First-principles data

- Ca2SnGe (Amm2), (010) surface, 9.4 Å film: DFT-PBE work function φ 3.5 eV
- InAlAsSb (#160), neutral aluminum antisite on the antimony site, pure-element reservoirs, 28-atom supercell: DFT (LDA) (remark: doubtful: it includes the strain energy of another functional's geometry) defect formation energy 2.5 eV